Calculated properties

| crystal | symmetry | functional | permittivity at 633 nm (ε1) | permittivity at 633 nm (ε2) |
|---|---|---|---|---|
| Nd1 Os2 Si2 | I4/mmm | DFT-r2SCAN | 2.4 | 10 |